Simulation summary

r2SCAN gives Ca2Pd2Al [C2/c] an average Bader volume of Ca of 14.7 Å^3, an average Bader volume of Pd of 30.8 Å^3 and an average Bader volume of Al of 17.4 Å^3.

r2SCAN predicts that monoclinic FeMnV₄ [#12] has a single-crystal elastic constant C44 of 80.8 GPa, a single-crystal elastic constant C55 of 79.7 GPa, a single-crystal elastic constant C66 of 69.0 GPa, a single-crystal elastic constant C15 of 24.0 GPa, a single-crystal elastic constant C25 of 2.8 GPa and a single-crystal elastic constant C35 of -4.3 GPa.

r²SCAN+rVV10 predicts that TaTe5 [Cmcm] has a heat of formation of -0.2 eV atom⁻¹.

r2SCAN gives trigonal Ge₂In₂La₃Pt₄ [#164] a volume-normalized absorption cross section of a small nanosphere in water (400–700 nm) of 20 μm²/μm³ and a volume-normalized absorption cross section of a small nanosphere in water (700–1350 nm) of 5.7 μm²/μm³.

r2SCAN predicts that NaLiGe4O9 [Pca21] has an energy separation between the two highest valence bands of 0.00 eV.

r²SCAN+U predicts that monoclinic Mn₂Na₃O₆Pu [#12] has a mean Bader charge on sodium atoms of 0.87 e, a mean Bader charge on manganese atoms of 1.48 e, a mean Bader charge on plutonium atoms of 2.50 e and a mean Bader charge on oxygen atoms of -1.34 e.

r2SCAN predicts that Zr5Pt [P4/mmm] has a spectral width of the indefinite-permittivity range of 0.00 eV and an average interband ε₂ between 800 and 2500 nm of 47.

r2SCAN predicts that tetragonal FeGaRh₂ [#123] has a λ at the reflectance dip of 500 nm and a reflectivity at the dip of 55 %.